First-principles data

formula	symmetry	case	method	remark	result
(010) Ca₃Ge₄Ir₂ surface	C2/m, no. 12	6.4 Å slab	optB88-vdW	-	work function 4.07 eV
Co₃Ti₄W	P4/mmm, no. 123	-	MACE-MPA-0 (machine-learned potential)	-	elastic constant C44 49.79 GPa; Poisson's ratio (Hill average) 0.368; longitudinal speed of sound in a polycrystal 5.397 km/s; transverse speed of sound in a polycrystal 2.466 km/s; elastic Debye temperature 344.2 K
W6Mo	I4/mmm	(001) surface, 11.0 Å film	hybrid DFT (HSE06)	-	work function 4.02 eV
(010) Br₂Li₅N surface	Immm, no. 71	14.9 Å slab	hybrid DFT (HSE06)	-	ionization potential 3.61 eV
(100) Ag₃Au₄Sn₂ surface	C2/m, no. 12	8.7 Å slab	MS1	doubtful	work function 4.35 eV
(112̄0) HfN₂Zn surface	P3m1, no. 156	9.7 Å slab	HSE12	-	theoretical smallest direct gap 3.441 eV
Ni₃PtSi₄Y₂	P4̄m2, no. 115	neutral V_Y center, calculated in a cell of 30 atoms	DFT (r2SCAN)	-	mean outward shift of the defect site's first shell of neighbours -0.019 Å; largest shift of a host atom 0.076 Å
(100) Al₂AsGaSb₂ surface	I4̄m2, no. 119	8.5 Å slab	PBEsol+D3(BJ)	-	ionization potential 4.81 eV
Fe₇Si	I4/mmm, no. 139	-	PBEsol+DMFT	-	largest lasting moment of a d shell in the paramagnet 2.199 μB; largest instantaneous moment of a d shell 2.518 μB
(110) BiPd₄Pt₄ surface	I4/mmm, no. 139	12.0 Å slab	DFT (PBEsol)	-	theoretical band gap 0.00 eV
Sr3PdP4	Immm	(100) surface, 11.5 Å film	hybrid DFT (HSE06)	doubtful: it includes the strain energy of another functional's geometry	surface energy 1.05 J/m2
Hg₂Mg₂S₇Zn₃	Cm, no. 8	-	DFT (r2SCAN)	-	formation energy -0.94 eV/atom